{"compound": "NaMgAlS₃O₁₂", "space_group": "R3c, rhombohedral", "method": "r2SCAN meta-GGA", "hole mass (in the ab plane) [m_e]": 1.9, "hole mass (along c) [m_e]": 7.5}
{"compound": "ZnTbFrSe₃", "space_group": "Cmcm, orthorhombic", "method": "r2SCAN+rVV10", "hole mass (along a) [m_e]": 0.27, "hole mass (along c) [m_e]": 2.2, "hole mass (along b) [m_e]": 5.5}
{"compound": "C₁₃H₁₉NO₅", "space_group": "P2₁, monoclinic", "method": "r2SCAN+rVV10", "hole mass (along b) [m_e]": 3.8}
{"compound": "CsLaCdS3", "space_group": "Cmcm", "method": "r2SCAN+rVV10", "hole mass (along a) [m_e]": 1.8, "hole mass (along b) [m_e]": 3.0, "hole mass (along c) [m_e]": 8.4}
{"compound": "C₁₃H₁₃ClN₄O", "space_group": "P1̄, triclinic", "method": "r2SCAN+rVV10", "hole mass (at 2° from a) [m_e]": 3.3, "hole mass (at 9° from [01−1]) [m_e]": 17}
{"compound": "Cs2CaFeI6", "space_group": "C2/m", "method": "r2SCAN+U+rVV10", "hole mass (along a) [m_e]": 0.71, "hole mass (along b) [m_e]": 1.7, "hole mass (normal to the ab plane) [m_e]": 12}
{"compound": "Ag2NiMnO4", "space_group": "P2/m", "method": "r2SCAN+U", "hole mass (along b) [m_e]": 0.69, "hole mass (along a) [m_e]": 1.5, "hole mass (normal to the ab plane) [m_e]": 43}
{"compound": "C₂₀H₂₂F₄I₂N₄O₂", "space_group": "P1̄, triclinic", "method": "r2SCAN+rVV10", "hole mass (at 12° from the normal to the bc plane) [m_e]": 4.7, "hole mass (at 12° from b) [m_e]": 5.9}
{"compound": "TlIF₆", "space_group": "R3̄m, rhombohedral", "method": "r2SCAN meta-GGA", "hole mass (in the ab plane) [m_e]": 1.1, "hole mass (along c) [m_e]": 8.3}
{"compound": "vendidaite (Al₂(SO₄)(OH)₃Cl·6H₂O)", "method": "r2SCAN+rVV10", "hole mass (at 8° from the normal to the bc plane) [m_e]": 7.1}
{"compound": "Cu₂BaF₈", "space_group": "P1̄, triclinic", "method": "r2SCAN meta-GGA", "hole mass (at 3° from c) [m_e]": 2.6, "hole mass (at 9° from the normal to the ac plane) [m_e]": 5.7}
{"compound": "K3Na2SnAs3", "space_group": "Cmce", "method": "r2SCAN+rVV10", "hole mass (along a) [m_e]": 1.4, "hole mass (along b) [m_e]": 1.9, "hole mass (along c) [m_e]": 5.6}
{"compound": "Ca₄PS₂Cl", "space_group": "I4/mmm, tetragonal", "method": "r2SCAN meta-GGA", "hole mass (in the ab plane) [m_e]": 0.66, "hole mass (along c) [m_e]": 1.2}
{"compound": "WGdO₄Cl", "space_group": "C2/m, monoclinic", "method": "r2SCAN meta-GGA", "hole mass (along c) [m_e]": 0.61}
{"compound": "RuAg₂F₆", "space_group": "P4/mnc, tetragonal", "method": "r2SCAN meta-GGA", "hole mass (in the ab plane) [m_e]": 16}
{"compound": "C₅H₈BF₃N₂", "space_group": "P2₁/m, monoclinic", "method": "r2SCAN+rVV10", "hole mass (along b) [m_e]": 1.1, "hole mass (at 2° from a) [m_e]": 34}
{"compound": "MgCuSi₄O₁₀", "space_group": "P4/ncc, tetragonal", "method": "r2SCAN meta-GGA", "hole mass (in the ab plane) [m_e]": 4.2}
{"compound": "Sr2PbSe3", "space_group": "Immm", "method": "r2SCAN+rVV10", "hole mass (along b) [m_e]": 0.17, "hole mass (along c) [m_e]": 3.3, "hole mass (along a) [m_e]": 9.2}
{"compound": "CrPuO3", "space_group": "Pnma", "method": "r2SCAN+U", "hole mass (along a) [m_e]": 3.2, "hole mass (along c) [m_e]": 7.8, "hole mass (along b) [m_e]": 24}
{"compound": "ScYNa₂O₄", "space_group": "P2/m, monoclinic", "method": "r2SCAN meta-GGA", "hole mass (along a) [m_e]": 1.8, "hole mass (along b) [m_e]": 2.2, "hole mass (normal to the ab plane) [m_e]": 5.1}
{"compound": "Cu₂CsF₇", "space_group": "C2/c, monoclinic", "method": "r2SCAN meta-GGA", "hole mass (along b) [m_e]": 7.3, "hole mass (at 2° from c) [m_e]": 8.6, "hole mass (at 2° from the normal to the bc plane) [m_e]": 14}
{"compound": "AgAsS₂", "space_group": "C2/c, monoclinic", "method": "r2SCAN meta-GGA", "hole mass (along b) [m_e]": 0.99, "hole mass (at 16° from [101]) [m_e]": 1.2, "hole mass (at 16° from [10−1]) [m_e]": 1.4}
{"compound": "K₃MoP₂O₈", "space_group": "P3̄m1, trigonal", "method": "r2SCAN+U", "hole mass (in the ab plane) [m_e]": 1.7}
{"compound": "AlLi₂Na₃Si₂O₈", "space_group": "Cmce, orthorhombic", "method": "r2SCAN meta-GGA", "hole mass (along a) [m_e]": 8.2, "hole mass (along c) [m_e]": 14, "hole mass (along b) [m_e]": 39}
{"compound": "In₂BaAs₂O₇", "space_group": "R32, rhombohedral", "method": "r2SCAN meta-GGA", "hole mass (in the ab plane) [m_e]": 6.5, "hole mass (along c) [m_e]": 3.9}
{"compound": "AgBaAsS₃", "space_group": "C2/m, monoclinic", "method": "r2SCAN+rVV10", "hole mass (at 2° from c) [m_e]": 1.0, "hole mass (along b) [m_e]": 1.4, "hole mass (at 2° from the normal to the bc plane) [m_e]": 1.7}
{"compound": "Tl₃SeF", "space_group": "P2₁/m, monoclinic", "method": "r2SCAN+rVV10", "hole mass (at 19° from a) [m_e]": 0.26, "hole mass (along b) [m_e]": 0.47, "hole mass (at 19° from the normal to the ab plane) [m_e]": 0.69}
{"compound": "CrZnKF₆", "space_group": "P3̄1c, trigonal", "method": "r2SCAN+U", "hole mass (in the ab plane) [m_e]": 41}
{"compound": "TlIBr₄", "space_group": "C2/c, monoclinic", "method": "r2SCAN+rVV10", "hole mass (at 6° from a) [m_e]": 1.3, "hole mass (at 6° from the normal to the ab plane) [m_e]": 3.8, "hole mass (along b) [m_e]": 10}
{"compound": "Na2ErSbS4", "space_group": "P2/m", "method": "r2SCAN meta-GGA", "hole mass (at 5° from a) [m_e]": 0.27, "hole mass (along b) [m_e]": 1.5, "hole mass (at 5° from the normal to the ab plane) [m_e]": 1.8}
{"compound": "PtCu₂Y₂SrBa₂O₁₀", "space_group": "C2/m, monoclinic", "method": "r2SCAN meta-GGA", "hole mass (along b) [m_e]": 3.4, "hole mass (at 7° from a) [m_e]": 4.4, "hole mass (at 7° from the normal to the ab plane) [m_e]": 35}
{"compound": "C12H13N3O4", "space_group": "Cc", "method": "r2SCAN+rVV10", "hole mass (along c) [m_e]": 3.2}